Ru₂MoHf₃ (No. 123) by r²SCAN => cell length a 3.239 Å, lattice parameter c 9.882 Å, mass per unit volume 13.36 g/cm3, average nearest-neighbor distance 2.812 Å
AlIrRuHf (No. 216) by GGA-PBEsol => heat of formation -0.92 eV/atom
SnGe₃Te₄ (No. 156) by HSE (remark: doubtful: it includes the strain energy of another functional's geometry) => heat of formation -0.03 eV/atom
GaLuAg₂Se₂Te₂ (No. 5) by DFT-LDA (remark: doubtful: it includes the strain energy of another functional's geometry) => heat of formation -0.48 eV/atom